- LiNbO3-type MgTiO3 (R3c), neutral O vacancy: HSE06 hybrid DFT change in total supercell magnetisation on introducing a vacancy 0.00 μ_B
- ZnInGeAs3 (C2221), (101) surface: r2SCAN meta-GGA surface energy 0.64 J/m²